Calculated properties

compound & symmetry & system & method & theoretical maximum gap around the Fermi energy [eV] & theoretical highest occupied to lowest unoccupied eigenvalue gap [eV] & expt. \\
\hline
CuPt-ordered InAlP2 & R3m & - & GGA-PBEsol & 1.281 & 1.281 & Al0.5In0.5P (alloy, F-43m): smallest direct gap 2.61 eV (film, 6e+17 carriers per cm³, p-type cladding layer in laser structure, photoreflectance) \\
ordered InTe0.25Se0.25S0.5 & P3m1 & neutral Te vacancy, (0001) biaxial strain ε = -1.5% (indexed on the ordered crystal's axes), 32 atoms per cell & PBE+D3(BJ) & 0.530 & 0.530 & - \\
YSc2N3 & C2/m & Si substituting for N (site 1 of 2), 1 in 15 & MS2 & 0.307 & 0.000 & - \\
Ge3Si5 & R3m & - & GGA-PBEsol & 0.402 & 0.402 & - \\
Hf3SnO8 & Immm & - & mBJ & 4.660 & 4.660 & - \\
BaPbAl4Te8 & P422 & neutral Te vacancy, 28 atoms per supercell & GGA-PBE & 1.273 & 1.273 & - \\
TaNbO5 & P21/m & neutral Ta vacancy, 28-atom cell & GGA-PBEsol & 1.425 & 0.000 & - \\
ordered Tl2Ge0.5Sn0.5F6 & P-3m1 & - & HSE06@PBE & 5.148 & 5.148 & - \\